Simulation summary

[Ti(NH3)(OH)4] (solvent: water), trigonal bipyramidal, singlet
functional: ωB97M-V/SMD//B3LYP-D4 with no outer waters
Ti–N(NH₃) WBI: 0.30
minimum titanium–hydroxide Wiberg bond index: 0.83
highest Wiberg bond index (WBI) between Ti and a hydroxide ligand: 0.94